{"compound": "stibnite Sb2S3", "space_group": "Pnma", "system": "Mg on Sb's site, on the 4c site with 6 S neighbours at a mean 2.84 Å", "method": "r2SCAN+rVV10", "magnesium Bader net charge at a total defect charge of +1 [e]": 1.69, "magnesium Bader net charge at a total defect charge of -1 [e]": 1.69}
{"compound": "gallium aluminum phosphide (Ga3AlP4)", "space_group": "No. 215", "system": "magnesium interstitial defect, alloy with ordered site occupancies", "method": "r2SCAN meta-GGA", "magnesium Bader net charge at a total defect charge of +2 [e]": 1.65, "magnesium Bader net charge at a total defect charge of 0 [e]": 1.62}